{"compound": "CdGeLi2S4", "space_group": "I-4", "method": "vdW-DF3-opt2", "density ρ [g/cc]": 3.20, "energy above the convex hull of competing phases [meV/atom]": 9}
{"compound": "CCuSc3", "space_group": "R-3c", "method": "r2SCAN+rVV10", "density ρ [g/cc]": 4.05, "energy above the convex hull of competing phases [meV/atom]": 47, "cohesive energy Ec [eV/atom]": 5.31, "electronic density of states at the Fermi level N(EF) [per eV per atom]": 0.96}
{"compound": "B2O6S", "space_group": "I-42d", "method": "r2SCAN+rVV10", "density ρ [g/cc]": 2.87, "energy above the convex hull of competing phases [meV/atom]": 34, "cohesive energy Ec [eV/atom]": 5.61}
{"compound": "La3NpO8", "space_group": "Pm-3m", "method": "DFT-r2SCAN", "density ρ [g/cc]": 7.64, "energy above the convex hull of competing phases [meV/atom]": 70, "cohesive energy Ec [eV/atom]": 6.61}
{"compound": "LiCaMg", "space_group": "Cmcm", "method": "DFT-r2SCAN", "density ρ [g/cc]": 1.41, "energy above the convex hull of competing phases [meV/atom]": -1, "cohesive energy Ec [eV/atom]": 1.87, "electronic density of states at the Fermi level N(EF) [per eV per atom]": 0.63}
{"compound": "AsMgPt5", "space_group": "P4/mmm", "method": "DFT-r2SCAN", "density ρ [g/cc]": 16.07, "energy above the convex hull of competing phases [meV/atom]": -24, "cohesive energy Ec [eV/atom]": 5.24, "electronic density of states at the Fermi level N(EF) [per eV per atom]": 0.39}
{"compound": "ordered TlI0.5Br0.5", "space_group": "Fm-3m", "method": "r2SCAN+rVV10", "density ρ [g/cc]": 7.57, "cohesive energy Ec [eV/atom]": 2.73}
{"compound": "Ag11Sb5Si6Te22", "space_group": "C2", "method": "r2SCAN+rVV10", "density ρ [g/cc]": 6.38, "energy above the convex hull of competing phases [meV/atom]": 48, "cohesive energy Ec [eV/atom]": 3.09}
{"compound": "Ca3H12NaRh3", "space_group": "R-3m", "method": "DFT-r2SCAN", "density ρ [g/cc]": 4.11, "cohesive energy Ec [eV/atom]": 3.33, "electronic density of states at the Fermi level N(EF) [per eV per atom]": 0.097}
{"compound": "IScTe4Zr", "space_group": "Pmm2", "method": "r2SCAN+rVV10", "density ρ [g/cc]": 5.39, "energy above the convex hull of competing phases [meV/atom]": 57, "cohesive energy Ec [eV/atom]": 4.13, "electronic density of states at the Fermi level N(EF) [per eV per atom]": 0.11}
{"compound": "P2ThZn", "space_group": "P3m1", "method": "DFT-r2SCAN", "density ρ [g/cc]": 6.24, "cohesive energy Ec [eV/atom]": 4.46}
{"compound": "manganese phosphorus trisulfide (MnPS3)", "space_group": "C2/m", "method": "r2SCAN+rVV10", "density ρ [g/cc]": 2.96, "energy above the convex hull of competing phases [meV/atom]": -89, "cohesive energy Ec [eV/atom]": 3.92}